Computed values

the Mo/o-Hf0.5Zr0.5O2/Mo stack in short circuit ((001)-oriented Pca2_1 film, (110)-oriented metal) (8 cation planes thick, ordered alloy, bcc Mo strained to fit the film, single domain, polarization counted from cubic fluorite, with Sn in place of all the outermost cations at its top interface, polarized toward the top interface) was studied in r²SCAN+rVV10 (remark: not checked against measurements; an interface reacted), where its E⊥ in the film (normal to the film plane, negative if opposing P) equals 0.3 MV/cm. Within RPBE on r²SCAN+rVV10 geometries, the W/o-HfO2/W stack in short circuit ((001)-oriented Pca2_1 film, (110)-oriented metal) (8 cation planes thick, bcc W strained to fit the film, abrupt single-domain model, polarization counted from cubic fluorite, with 1 O added for each outermost cation at its top interface, polarized away from the top interface) (remark: not checked against measurements) is found to have an E⊥ in the film (normal to the film plane, negative if opposing P) of 1.2 MV/cm. a metal–ferroelectric–metal stack (P4mm KNbO3 (001) film, VN (001) electrodes, short-circuited) (17 cation planes thick, ending in KO, rock-salt VN strained to fit the film, started as one domain, polarity named as it started) was studied in r²SCAN+rVV10 (remark: not checked against measurements; the film split into two opposed domains, so its polarization and field are only means; carriers spilled into the film in r2SCAN+rVV10, so barriers and fields reflect a pinned band edge, not the interface; rough, as the potential in the film isn't linear), where its E⊥ in the film (normal to the film plane, negative if opposing P) equals -0.1 MV/cm. Within PBEsol on r²SCAN+rVV10 geometries, wurtzite AlN(0001) sandwiched between short-circuited Ru(0001) electrodes (8 cation planes thick, hcp Ru strained to fit the film, abrupt single-domain model, with 2/3 N added for each outermost cation at its top interface, polarized toward the top interface) (remark: not checked against measurements) is found to have an E⊥ in the film (normal to the film plane, negative if opposing P) of -0.2 MV/cm. a shorted capacitor of polar (Pca21) Hf0.5Zr0.5O2 (111) between Rh(111) electrodes (6 cation planes thick, ordered alloy, fcc Rh strained to fit the film, abrupt single-domain model, polarization counted from cubic fluorite, with 1/2 O added and 1/2 H added for each outermost cation at its top interface, polarized toward the top interface) was studied in TASK on r²SCAN+rVV10 geometries (remark: not checked against measurements), where its E⊥ in the film (normal to the film plane, negative if opposing P) equals 3.0 MV/cm. an MFM capacitor at V = 0 (film: Pca21 ZrO2 (001), both electrodes: TiN (111) with Ti termination) (8 cation planes thick, rock-salt TiN strained to fit the film, abrupt single-domain model, polarization counted from cubic fluorite, with 1/2 O removed and 1/2 F added for each outermost cation at its top interface, polarized away from the top interface) was studied in PBEsol on r²SCAN+rVV10 geometries (remark: not checked against measurements; a band edge is near the Fermi level in r2SCAN+rVV10, so carriers may spill into the film), where its E⊥ in the film (normal to the film plane, negative if opposing P) equals -2.2 MV/cm. an MFM capacitor at V = 0 (film: Pca21 HfO2 (001), both electrodes: TiB2 (0001) with Ti termination) (single-domain slab with 8 cation planes, TiB2 in the AlB2 structure strained to fit it, atomically abrupt interfaces, polarization measured from the cubic fluorite structure) was studied in LDA on r²SCAN+rVV10 geometries (remark: not checked against measurements), where its E⊥ in the film (normal to the film plane, negative if opposing P) equals -1.7 MV/cm. Within LDA on r²SCAN+rVV10 geometries, a short-circuited MoN(0001)/Al0.86Sc0.14N(0001)/MoN(0001) capacitor with a wurtzite film and Mo-terminated electrodes (film thickness: 8 cation planes, alloy order: zigzag minority-cation chains, electrodes: NiAs-type MoN strained to the film, interfaces: abrupt, single domain) (remark: not checked against measurements) is found to have an E⊥ in the film (normal to the film plane, negative if opposing P) of 3.2 MV/cm. a zero-bias junction of w-Ga0.67Sc0.33N(0001) with N-terminated HfN(111) on both sides (idealized single-domain stack with sharp interfaces, film of 8 cation planes with minority cations ordered in zigzag chains, its in-plane lattice imposed on HfN (NaCl prototype)) was studied in RPBE on r²SCAN+rVV10 geometries (remark: not checked against measurements; an electrode reconstructed), where its E⊥ in the film (normal to the film plane, negative if opposing P) equals -8.1 MV/cm. a HfO2(001) thin-film capacitor (monoclinic P21/c phase, Ru(0001) electrodes, short-circuited) (8 cation planes thick, clamped to the polar phase's lattice, twofold axis a along the polar phase's long axis, hcp Ru strained to fit the film, abrupt single-domain model) was studied in r²SCAN+rVV10 (remark: not checked against measurements; the electrode is strained by up to 6.4%), where its out-of-plane E-field magnitude inside the film equals 0.1 MV/cm. Within PBEsol on r²SCAN+rVV10 geometries, an MFM capacitor at V = 0 (film: Pca21 Hf0.5Zr0.5O2 (001), both electrodes: TiN (111) with N termination) (8 cation planes across the film, ordered alloy, misfit taken up by straining the rock-salt TiN, abrupt single-domain approximation, P measured from cubic fluorite, 1/2 O inserted per terminal cation at the top interface, downward polarization) (remark: not checked against measurements; an electrode reconstructed) is found to have an E⊥ in the film (normal to the film plane, negative if opposing P) of 6.8 MV/cm. the Pd/o-HfO2/Pd stack in short circuit ((001)-oriented Pca2_1 film, (111)-oriented metal) (8 cation layers, mismatch taken up by straining the fcc Pd, abrupt interfaces, no domain walls, P = 0 taken at cubic fluorite) was studied in RPBE on r²SCAN+rVV10 geometries (remark: not checked against measurements; the electrode is strained by up to 5.3%; an electrode reconstructed), where its E⊥ in the film (normal to the film plane, negative if opposing P) equals 4.0 MV/cm.